Calculations on a surface Ru atom (bonded to H, O and 9 Ru; 1.1 Å below the adsorbate-free surface's top heavy atom) beside the adsorbed product of the step RuCp2 → C10H9Ru* + H* (RuCp2 dissociates at a C-H bond of a ring) on Ru(0001) surface with a 1/4 ML p(2×2) oxygen adlayer in hcp hollow sites (coverage 0.99 per nm²) with r²SCAN+rVV10 (remark: the product may have lower forms) yield a r(Ru-H) of 1.94 angstrom, a r(Ru-O) of 2.01 angstrom, a min. Ru-Ru bond distance of 2.58 angstrom and a length of the longest ruthenium–ruthenium bond of 2.81 angstrom.